DFT results

Crystal; Case; Theory; Remark; Result
hydroxylated α-Al2O3(0001), with 15.3 bridging OH per nm²; "reaction O-GaEt2* + H2O → O-GaEt(OH)* + C2H6 (co-reactant's ligand exchange; following O-H* + GaEt3 → O-GaEt2* + C2H6; the grafted Ga is bonded to one O and one OH of the surface), 1.37 nm² cell"; transition-state theory on RPBE//r²SCAN+rVV10; r2SCAN+rVV10 missed its lab check on barriers; "log10 of the rate of crossing the barrier in s⁻¹ (from the gas at 1 Torr, per free site, 100 °C) -7.1; log10 of the rate of crossing the barrier in s⁻¹ (from the gas at 1 Torr, per free site, 200 °C) -5.1; log10 of the rate of crossing the barrier in s⁻¹ (from the gas at 1 Torr, per free site, 300 °C) -3.7; log10 of the rate of crossing the barrier in s⁻¹ (from the gas at 1 Torr, per free site, 400 °C) -2.7; log10 of the rate constant of crossing the barrier in s⁻¹ (from the adsorbed state, 100 °C) 1.8"
Ge(111) surface with each topmost Ge atom bonded to one H atom; etch step (*Ge)SiH2Cl + H2O(g) → *GeH + SiH2Cl(OH)(g) (H2O breaking the last Si-Ge back bond), A_cell = 1.25 nm²; transition-state theory on HSE06-D3(BJ)//r²SCAN+rVV10 with a ωB97M-V cluster correction; r2SCAN+rVV10 missed its lab check on barriers; "log10 of the rate of crossing the barrier in s⁻¹ (from the gas at 1 Torr, per free site, 25 °C) -17.4; log10 of the rate of crossing the barrier in s⁻¹ (from the gas at 1 Torr, per free site, 250 °C) -9.3; log10 of the rate of crossing the barrier in s⁻¹ (from the gas at 1 Torr, per free site, 600 °C) -4.9; log10 of the rate constant of crossing the barrier in s⁻¹ (from the adsorbed state, 25 °C) -10.6"
α-cristobalite SiO2 (101) slab, NH2 coverage 4.9 nm⁻²; etch step (*O)3Si(NH2) + HF(g) → (*O)2SiF(NH2) + *OH (HF breaking the Si-O back bond, with a neighbouring group of the surface as the proton's relay), A_cell = 1.63 nm²; transition-state theory on RPBE//r²SCAN+rVV10; "r2SCAN+rVV10 missed its lab check on barriers; the surface is metastable, as it has a lower form"; "log10 of the rate of crossing the barrier in s⁻¹ (from the gas at 1 Torr, per free site, 250 °C) -9.5; log10 of the rate of crossing the barrier in s⁻¹ (from the gas at 1 Torr, per free site, 600 °C) -4.8; log10 of the rate constant of crossing the barrier in s⁻¹ (from the adsorbed state, 25 °C) -14.6; log10 of the rate constant of crossing the barrier in s⁻¹ (from the adsorbed state, 250 °C) -2.9; log10 of the rate constant of crossing the barrier in s⁻¹ (from the adsorbed state, 600 °C) 3.3"
Si(111), with one Cl on each top Si atom; "etch step H(g) → H (on the site's own Si), with the surface's Si-Si (the named bond) parted (the first reaction of H• near the Si-Si back bond of (*Si)2SiCl2; once the site has reacted with 1 Cl2), 1.15 nm² cell"; transition-state theory on HSE06-D3(BJ)//r²SCAN+rVV10; "this method missed its lab check on barriers; an adsorbed atom starts beneath the surface; another bond may react more easily; includes the strain of a crowded layer; semilocal DFT tends to lower or remove radicals' barriers"; "log10 of the rate of crossing the barrier in s⁻¹ (from the gas at 1 Torr, per free site, 25 °C) 1.9; log10 of the rate of crossing the barrier in s⁻¹ (from the gas at 1 Torr, per free site, 250 °C) 3.4; log10 of the rate of crossing the barrier in s⁻¹ (from the gas at 1 Torr, per free site, 600 °C) 4.2"
Si0.5Ge0.5(100)-(2×1) with one H per dimer atom; etch step H2O2(g) → H2O (near the surface, with no covalent bond to it) + O (on its neighbour Si and a further Si), with the surface's Si-Si parted (the first reaction of H2O2 near the Ge-Si back bond of (*Si)2(*SiH)GeH), near the site: one Si atom starts bonded to Si at 2.35, Ge at 2.38, Ge at 2.40, Ge at 2.41 Å, 1.22 nm² cell; transition-state theory on HSE06-D3(BJ)//r²SCAN+rVV10 with a ωB97M-V cluster correction; "r2SCAN+rVV10 missed its lab check on barriers; another bond may react more easily; one random arrangement of the alloy"; "log10 of the rate of crossing the barrier in s⁻¹ (from the gas at 1 Torr, per free site, 25 °C) -13.4; log10 of the rate of crossing the barrier in s⁻¹ (from the gas at 1 Torr, per free site, 250 °C) -6.6; log10 of the rate of crossing the barrier in s⁻¹ (from the gas at 1 Torr, per free site, 600 °C) -2.7; log10 of the rate constant of crossing the barrier in s⁻¹ (from the adsorbed state, 25 °C) -7.5; log10 of the rate constant of crossing the barrier in s⁻¹ (from the adsorbed state, 250 °C) 0.8; log10 of the rate constant of crossing the barrier in s⁻¹ (from the adsorbed state, 600 °C) 5.3"
H-covered InN(000-1) surface; reaction H(g) + H* → H2(g) (abstraction by a radical) at a surface N atom, 75% H coverage of the top-layer atoms, lateral cell area 1.30 nm²; transition-state theory on HSE06-D3(BJ)//r²SCAN+rVV10; "r2SCAN+rVV10 missed its lab check on barriers; a lower path may exist"; "log10 of the rate of crossing the barrier in s⁻¹ (from the gas at 1 Torr, per free site, 400 °C) 3.3; log10 of the rate of crossing the barrier in s⁻¹ (from the gas at 1 Torr, per free site, 550 °C) 3.8; log10 of the rate of crossing the barrier in s⁻¹ (from the gas at 1 Torr, per free site, 700 °C) 4.1"
otherwise H-covered 4H-SiC(0001) with bilayer steps; reaction H(g) + SiH2Cl* → SiH2* + HCl(g) (abstraction by a radical) at a surface C atom at a step's edge, a neighbouring C bears H, 2.62 nm² cell; transition-state theory on rev-vdW-DF2//r²SCAN+rVV10; r2SCAN+rVV10 missed its lab check on barriers; "log10 of the rate of crossing the barrier in s⁻¹ (from the gas at 1 Torr, per free site, 1100 °C) 4.8; log10 of the rate of crossing the barrier in s⁻¹ (from the gas at 1 Torr, per free site, 1350 °C) 4.9; log10 of the rate of crossing the barrier in s⁻¹ (from the gas at 1 Torr, per free site, 1600 °C) 5.1"
clean GaAs(001)-c(4×4)α surface; "reaction CCl4(g) → CCl3* + Cl* (dissociative adsorption; CCl3 goes to the As atom and Cl to the Ga atom) at the two atoms of one dimer (bare Ga and bare As), dimer at the centre of its block, simulation cell of 1.28 nm²"; transition-state theory on HSE06-D3(BJ)//r²SCAN+rVV10; r2SCAN+rVV10 missed its lab check on barriers; "log10 of the rate of crossing the barrier in s⁻¹ (from the gas at 1 Torr, per free site, 400 °C) 2.4; log10 of the rate of crossing the barrier in s⁻¹ (from the gas at 1 Torr, per free site, 550 °C) 2.5; log10 of the rate of crossing the barrier in s⁻¹ (from the gas at 1 Torr, per free site, 700 °C) 2.5; log10 of the rate constant of crossing the barrier in s⁻¹ (from the adsorbed state, 400 °C) 8.2; log10 of the rate constant of crossing the barrier in s⁻¹ (from the adsorbed state, 550 °C) 9.1; log10 of the rate constant of crossing the barrier in s⁻¹ (from the adsorbed state, 700 °C) 9.7"
β-phase Si3N4(0001) at coverages of 6.0 NH2 nm⁻² and 6.0 NH nm⁻²; reaction N-H* + SiMe2Cl2 → N-SiMe2Cl* + HCl (first ligand exchange), A_cell = 1.50 nm²; transition-state theory on HSE06-D3(BJ)//r²SCAN+rVV10; r2SCAN+rVV10 missed its lab check on barriers; "log10 of the rate of crossing the barrier in s⁻¹ (from the gas at 1 Torr, per free site, 100 °C) -3.6; log10 of the rate of crossing the barrier in s⁻¹ (from the gas at 1 Torr, per free site, 200 °C) -3.0; log10 of the rate of crossing the barrier in s⁻¹ (from the gas at 1 Torr, per free site, 300 °C) -2.5; log10 of the rate of crossing the barrier in s⁻¹ (from the gas at 1 Torr, per free site, 400 °C) -2.2; log10 of the rate constant of crossing the barrier in s⁻¹ (from the adsorbed state, 100 °C) 2.3; log10 of the rate constant of crossing the barrier in s⁻¹ (from the adsorbed state, 200 °C) 4.2"
hydroxylated rutile SnO2 (110) surface with terminal and bridging OH densities of 4.7 and 4.7 nm⁻² respectively; "reaction O-GaEt2* + H2O → O-GaEt(OH)* + C2H6 (co-reactant's ligand exchange; following O-H* + GaEt3 → O-GaEt2* + C2H6; the grafted Ga is bonded to one O and one OH of the surface), in-plane supercell area 1.29 nm²"; transition-state theory on RPBE//r²SCAN+rVV10; "r2SCAN+rVV10 missed its lab check on barriers; sensitive to the slab's thickness"; "log10 of the rate of crossing the barrier in s⁻¹ (from the gas at 1 Torr, per free site, 100 °C) -11.9; log10 of the rate of crossing the barrier in s⁻¹ (from the gas at 1 Torr, per free site, 200 °C) -9.0; log10 of the rate of crossing the barrier in s⁻¹ (from the gas at 1 Torr, per free site, 300 °C) -7.1; log10 of the rate of crossing the barrier in s⁻¹ (from the gas at 1 Torr, per free site, 400 °C) -5.7; log10 of the rate constant of crossing the barrier in s⁻¹ (from the adsorbed state, 100 °C) -4.6; log10 of the rate constant of crossing the barrier in s⁻¹ (from the adsorbed state, 200 °C) -1.1"
Au(111) surface, no adsorbates or surface termination groups; reaction WCl5 → WCl4* + Cl* (dissociative adsorption), in-plane supercell area 1.16 nm²; transition-state theory on RPBE//r²SCAN+rVV10; r2SCAN+rVV10 missed its lab check on barriers; "log10 of the rate of crossing the barrier in s⁻¹ (from the gas at 1 Torr, per free site, 100 °C) -23.8; log10 of the rate of crossing the barrier in s⁻¹ (from the gas at 1 Torr, per free site, 200 °C) -18.8; log10 of the rate of crossing the barrier in s⁻¹ (from the gas at 1 Torr, per free site, 300 °C) -15.5; log10 of the rate of crossing the barrier in s⁻¹ (from the gas at 1 Torr, per free site, 400 °C) -13.2"
H-covered GaN(000-1) surface; reaction SiH2(g) + H* → SiH3* (insertion in a surface bond) at a surface N atom, 75% H coverage of the top-layer atoms, lateral cell area 1.05 nm²; transition-state theory on ωB97M-V//r²SCAN+rVV10; "not checked against measurements; a structure isn't fully relaxed"; log10 of the rate of crossing the barrier in s⁻¹ (from the gas at 1 Torr, per free site, 1100 °C) 1.2
amorphous-state AlOF; ligand transfer F* + HI → I* + HF, which hands I to a top Al atom (originally bonded to 4 F and 2 O), 1.39 nm² slab cell; transition-state theory on rev-vdW-DF2//r²SCAN+rVV10; "r2SCAN+rVV10 missed its lab check on barriers; a higher saddle may lie on the way; a lower path may exist; one site of one small amorphous model; the barrier may be largely the molecule's release from another site; the products lie above the transition state; the starting site has a lower form"; "log10 of the rate of crossing the barrier in s⁻¹ (from the gas at 1 Torr, per free site, 150 °C) -4.0; log10 of the rate of crossing the barrier in s⁻¹ (from the gas at 1 Torr, per free site, 250 °C) -2.9; log10 of the rate of crossing the barrier in s⁻¹ (from the gas at 1 Torr, per free site, 350 °C) -2.1; log10 of the rate constant of crossing the barrier in s⁻¹ (from the adsorbed state, 150 °C) -0.1; log10 of the rate constant of crossing the barrier in s⁻¹ (from the adsorbed state, 250 °C) 2.2; log10 of the rate constant of crossing the barrier in s⁻¹ (from the adsorbed state, 350 °C) 3.8"
(10-10) surface of fluorinated wurtzite-type ZnO, 11.9 F atoms/nm²; ligand transfer F* + SiF2Cl2 → Cl* + SiF3Cl, which hands Cl to a top Zn atom (originally bonded to 4 F and 1 O), 1.34 nm² slab cell; transition-state theory on HSE06-D3(BJ)//r²SCAN+rVV10; "r2SCAN+rVV10 missed its lab check on barriers; the surface is metastable, as it has a lower form"; "log10 of the rate of crossing the barrier in s⁻¹ (from the gas at 1 Torr, per free site, 150 °C) 0.2; log10 of the rate of crossing the barrier in s⁻¹ (from the gas at 1 Torr, per free site, 250 °C) 0.3; log10 of the rate of crossing the barrier in s⁻¹ (from the gas at 1 Torr, per free site, 350 °C) 0.4; log10 of the rate constant of crossing the barrier in s⁻¹ (from the adsorbed state, 150 °C) 6.6; log10 of the rate constant of crossing the barrier in s⁻¹ (from the adsorbed state, 250 °C) 7.6; log10 of the rate constant of crossing the barrier in s⁻¹ (from the adsorbed state, 350 °C) 8.2"
otherwise H-terminated AlN(0001); reaction InCH3(g) + NH2* → NH(InH(CH3))* (insertion in a surface bond) at a surface Al atom, 3/4 ML H, with an H-terminated Al neighbour, 1.00 nm² supercell; transition-state theory on r²SCAN+rVV10; "not checked against measurements; a higher saddle may lie on the way; a lower path may exist; the path was followed in a higher electronic state; the surface rearranged as it relaxed"; "log10 of the rate of crossing the barrier in s⁻¹ (from the gas at 1 Torr, per free site, 1100 °C) 1.1; log10 of the rate of crossing the barrier in s⁻¹ (from the gas at 1 Torr, per free site, 1350 °C) 1.4; log10 of the rate of crossing the barrier in s⁻¹ (from the gas at 1 Torr, per free site, 1600 °C) 1.7; log10 of the rate constant of crossing the barrier in s⁻¹ (from the adsorbed state, 1100 °C) 2.7; log10 of the rate constant of crossing the barrier in s⁻¹ (from the adsorbed state, 1350 °C) 4.3; log10 of the rate constant of crossing the barrier in s⁻¹ (from the adsorbed state, 1600 °C) 5.5"